rev-vdW-DF2 gives MoF2(ads) on O-precovered Mo(110) with an O areal density of 6.2 × 10^14 cm⁻² (simulation cell of 1.12 nm² in the surface plane) (remark: the layer rearranges into a higher form than its reference, and a lower one may exist) a Bader charge on the adsorbate (net) of -0.67 e, a ΔΦ_ads of -0.08 eV and a top harmonic vibrational frequency of the adsorbed species of 498 cm^-1.
r2SCAN+rVV10 gives ZrCp(NMe2)3 adsorbed on chlorinated rutile TiO2(110), with 2.6 terminal Cl and 2.6 bridging Cl per nm² (coverage 0.87 per nm², intact) (remark: the gap nearly closes, so it's sensitive to the cell and method) a Bader charge on the adsorbate (net, positive for electron loss) of 0.45 e, a vacuum energy level shift on adsorption of -1.90 eV and an absolute value of the Hirshfeld magnetic moment on the adsorbate of 0.47 μB.
r2SCAN+rVV10 gives AlMe2Cl adsorbed on α-cristobalite SiO2(101) with 2.4 OSiMe3 and 2.4 OH per nm² (adsorbed without dissociation, 0.61/nm²) (remark: distant slab atoms move, so it may depend on the cell's size; one of several forms of this termination) a Bader charge on the adsorbate (net, positive for electron loss) of 0.05 e and a vacuum energy level shift on adsorption of 0.33 eV.
rev-vdW-DF2 predicts that the Al(C2H5)/Al3Sc(111) adsorption system (Al/Sc-terminated, 13.8 Al/nm² preadsorbed) (simulation cell of 1.16 nm² in the surface plane) has a Bader charge on the adsorbate (net) of 0.57 e, a ΔΦ_ads of -0.10 eV and a top harmonic vibrational frequency of the adsorbed species of 2988 cm^-1.